Computed values

transition-state theory with Eckart tunneling on ωB97M-V//ωB97X-D3(BJ) run on gas-phase ligand-exchange reaction TaHCl4 + SiH4 → TaH2Cl3 + SiH3Cl (remark: not checked against measurements) finished: log10 of the reaction efficiency k/k_coll at 100 °C in the high-pressure limit = -16.6, log10 of the reaction efficiency k/k_coll at 200 °C in the high-pressure limit = -14.0, log10 of the reaction efficiency k/k_coll at 300 °C in the high-pressure limit = -12.3, log10 of the reaction efficiency k/k_coll at 400 °C in the high-pressure limit = -11.1
transition-state theory with Eckart tunneling on ωB97M-V//ωB97X-D3(BJ) run on gas-phase proton-transfer reaction GeCl4 + CH3CH2OH → GeCl3OCH2CH3 + HCl (remark: this method missed its lab check on rates) finished: log10 of the reaction efficiency k/k_coll at 100 °C in the high-pressure limit = -14.0, log10 of the reaction efficiency k/k_coll at 200 °C in the high-pressure limit = -12.2, log10 of the reaction efficiency k/k_coll at 300 °C in the high-pressure limit = -11.0, log10 of the reaction efficiency k/k_coll at 400 °C in the high-pressure limit = -10.2
transition-state theory with Eckart tunneling on ωB97M-V//ωB97X-D3(BJ) run on gas-phase reaction RuCp2 + Si(OCH3)(OSiH3)3 → Ru(CH3O)Cp + Si(OSiH3)3(cyclo[CHCHCHCHCH]), second reactant: a molecular model of a methoxy group; surface modeled: silica (remark: not checked against measurements; another of the model's groups binds in the highest saddle, which may lie too low; a lower saddle may exist) finished: log10 of the reaction efficiency k/k_coll at 100 °C in the high-pressure limit = -50.2, log10 of the reaction efficiency k/k_coll at 200 °C in the high-pressure limit = -41.2, log10 of the reaction efficiency k/k_coll at 300 °C in the high-pressure limit = -35.2, log10 of the reaction efficiency k/k_coll at 400 °C in the high-pressure limit = -31.0
transition-state theory with Eckart tunneling on ωB97M-V//ωB97X-D3(BJ) run on gas-phase metathesis reaction between Sb(N(CH3)2)3 and SiH2Cl2 yielding Sb(N(CH3)2)2Cl plus SiH2ClN(CH3)2 (remark: not checked against measurements; part of the path wasn't followed, so the barrier may be higher; a lower saddle may exist; overstated, as the saddle lies below the reactants) finished: log10 of the reaction efficiency k/k_coll at 100 °C in the high-pressure limit = -8.6, log10 of the reaction efficiency k/k_coll at 200 °C in the high-pressure limit = -8.3, log10 of the reaction efficiency k/k_coll at 300 °C in the high-pressure limit = -8.0, log10 of the reaction efficiency k/k_coll at 400 °C in the high-pressure limit = -7.8
transition-state theory with Eckart tunneling on ωB97M-V//ωB97X-D3(BJ) run on the gas-phase protolysis WBr4I + HI → WBr3I2 + HBr (remark: this method missed its lab check on rates; strong spin-orbit coupling is left out) finished: log10 of the reaction efficiency k/k_coll at 100 °C in the high-pressure limit = -8.4, log10 of the reaction efficiency k/k_coll at 200 °C in the high-pressure limit = -7.5, log10 of the reaction efficiency k/k_coll at 300 °C in the high-pressure limit = -7.0, log10 of the reaction efficiency k/k_coll at 400 °C in the high-pressure limit = -6.6
transition-state theory with Eckart tunneling on ωB97M-V//ωB97X-D3(BJ) run on gas-phase proton-transfer reaction MoO2(CH3O)Cl + CH3OH → MoO2(CH3O)2 + HCl (remark: this method missed its lab check on rates) finished: log10 of the reaction efficiency k/k_coll at 100 °C in the high-pressure limit = -9.2, log10 of the reaction efficiency k/k_coll at 200 °C in the high-pressure limit = -8.4, log10 of the reaction efficiency k/k_coll at 300 °C in the high-pressure limit = -7.9, log10 of the reaction efficiency k/k_coll at 400 °C in the high-pressure limit = -7.5
transition-state theory with Eckart tunneling on ωB97M-V//ωB97X-D3(BJ) run on gas-phase ligand-exchange reaction GeH2Cl2 + BH3 → GeH3Cl + BH2Cl (remark: not checked against measurements) finished: log10 of the reaction efficiency k/k_coll at 100 °C in the high-pressure limit = -9.4, log10 of the reaction efficiency k/k_coll at 200 °C in the high-pressure limit = -8.3, log10 of the reaction efficiency k/k_coll at 300 °C in the high-pressure limit = -7.6, log10 of the reaction efficiency k/k_coll at 400 °C in the high-pressure limit = -7.0
transition-state theory with Eckart tunneling on ωB97M-V//ωB97X-D3(BJ) run on gas-phase silylation Ti(CH3)2Cp2 + SiH4 → Ti(SiH3)(CH3)Cp2 + CH4 (remark: not checked against measurements) finished: log10 of the reaction efficiency k/k_coll at 100 °C in the high-pressure limit = -22.8, log10 of the reaction efficiency k/k_coll at 200 °C in the high-pressure limit = -19.1, log10 of the reaction efficiency k/k_coll at 300 °C in the high-pressure limit = -16.8, log10 of the reaction efficiency k/k_coll at 400 °C in the high-pressure limit = -15.1